DFT results

Formula & Space group & Method & Remark & Result & experiment \\
\hline
C7H6AgF3N2O2 & P-1 & HSE & - & computed smallest direct gap 4.19 eV; computed E$_{g}$ (with SOC) 4.06 eV & - \\
Ag2CO3 & C2/c & HSE & - & computed smallest direct gap 2.57 eV; computed E$_{g}$ (with SOC) 1.90 eV & Ag2CO3 (monoclinic, P21/m): band gap = 2.5 eV \\
PS$_{5}$Cl & P1 & HSE & - & computed smallest direct gap 3.49 eV; computed E$_{g}$ (with SOC) 3.31 eV & - \\
HgPu(PO4)2 & C2/m & HSE & - & computed smallest direct gap 3.12 eV & - \\
CsHI & Immm & HSE & - & computed smallest direct gap 5.14 eV; computed E$_{g}$ (with SOC) 4.79 eV; computed direct band gap with SOC 4.82 eV & - \\
Rb$_{3}$CeNb$_{2}$O$_{8}$ & P$\bar{3}$m1 & HSE & - & computed smallest direct gap 3.45 eV & - \\
MoO(AsO4) & P4/n & HSE & - & computed smallest direct gap 2.85 eV & - \\
KBr$_{4}$ & P$\bar{1}$ & HSE & - & computed smallest direct gap 2.73 eV; computed E$_{g}$ (with SOC) 2.62 eV & - \\
Ba2SiO4 & Pnma & HSE & - & computed smallest direct gap 4.55 eV; computed E$_{g}$ (with SOC) 4.55 eV & - \\
Rb$_{2}$NaPuOF$_{5}$ & I4mm & HSE & - & computed smallest direct gap 3.67 eV & - \\
BaSiB$_{2}$Se$_{6}$ & P1 & HSE & - & computed smallest direct gap 3.26 eV; computed E$_{g}$ (with SOC) 3.05 eV & - \\
Sr2MnCl6 & P21/c & r2SCAN+U+rVV10 & - & computed smallest direct gap 4.39 eV & - \\
Ba2NiPtO6 & P-3m1 & HSE & - & computed smallest direct gap 2.53 eV; computed E$_{g}$ (with SOC) 2.46 eV; computed direct band gap with SOC 2.49 eV & - \\
Fe$_{9}$O$_{10}$ & P$\bar{1}$ & HSE & - & computed smallest direct gap 1.80 eV & - \\
RbSc$_{2}$Cl$_{6}$ & C2/m & HSE & - & computed smallest direct gap 1.67 eV & - \\
BaPdO3 & P63mc & HSE & - & computed smallest direct gap 3.54 eV; computed E$_{g}$ (with SOC) 3.31 eV & - \\
AgInSnSe$_{4}$ & Imma & HSE & - & computed smallest direct gap 0.83 eV; computed E$_{g}$ (with SOC) 0.62 eV; computed direct band gap with SOC 0.72 eV & AgInSnSe4 (tetragonal): band gap = 0.94 eV \\
ScAsO$_{4}$·H$_{2}$O & P$\bar{1}$ & HSE & - & computed smallest direct gap 6.55 eV; computed E$_{g}$ (with SOC) 6.52 eV & - \\
KNaCl2 & R-3m & HSE & - & computed smallest direct gap 6.54 eV; computed E$_{g}$ (with SOC) 6.50 eV & - \\
CaLa$_{2}$Cu$_{2}$O$_{7}$ & I4/mmm & HSE & - & computed smallest direct gap 2.14 eV & - \\
P$_{2}$S$_{7}$ & P$\bar{1}$ & HSE & - & computed smallest direct gap 2.83 eV; computed E$_{g}$ (with SOC) 2.73 eV & - \\
SiOF2 & Pbcm & HSE & - & computed smallest direct gap 8.57 eV; computed E$_{g}$ (with SOC) 8.57 eV & - \\
TbHoZn2As2O2 & P4mm & HSE & 4f levels left out & computed smallest direct gap 1.75 eV & - \\
SnVI$_{4}$ & C2/m & HSE & - & computed smallest direct gap 2.57 eV; computed E$_{g}$ (with SOC) 2.51 eV & - \\